Computed values

cubic Ca3CdF8 in Pm-3m, no. 221, (221) surface / r2SCAN meta-GGA / surface energy 0.60 J/m2
triclinic CuI12K5Pb3 in P1, no. 1 / HSEsol / formation energy -1.08 eV/atom
tetragonal BaLaOs2SSnZr3 in I4/mmm, no. 139 / r2SCAN meta-GGA / volume 25.2 Å³/atom
orthorhombic Ga2In3LiRh4 in Cmmm, no. 65 / r2SCAN meta-GGA / bulk modulus 139 GPa
triclinic CuO48ReSr23W7 in P-1, no. 2 / r2SCANh / calculated band gap 1.36 eV
rhombohedral sodium stannate trihydrate (Na2Sn(OH)6) in R-3, no. 148 / HSE06 hybrid DFT / calculated band gap 5.39 eV
rhombohedral Ag6Sb3Sn6Te16W in R-3m, no. 166 / r2SCAN meta-GGA / formation energy -0.10 eV/atom
tetragonal CrN4OZn4 in I-4, no. 82, Li-for-Zn substitution (Li_Zn) / the study of a defect (r2SCAN+rVV10, against HSE06's band edges, with one trapped carrier's self-interaction removed) / defect's formation energy in mid-gap, under the growth that favours it 1.64 eV
orthorhombic GeMn5Si2 in Cmcm, no. 63, (110) surface / r2SCAN meta-GGA / work function 4.78 eV
clinopyroxene MgGeO3 in C2/c, (130) surface / r2SCAN meta-GGA / surface energy 1.13 J/m2
ScHf2CN2 in Pmma / r2SCAN meta-GGA / density 10.35 g/cm³ / energy above competing phases 15 meV/atom / cohesive energy 7.47 eV/atom / states at Fermi level 0.16 per eV per atom
vaterite-type yttrium borate in C2/c, no. 15 / HSE06 hybrid DFT / calculated least direct gap 7.20 eV